Calculated properties

potassium copper sulfide KCuS [Pnma], Cu vacancy (V<sub>Cu</sub>) by HSE06 -> transition level above valence band (+1/-1) 0.91 eV, transition level below conduction band (+1/-1) 2.03 eV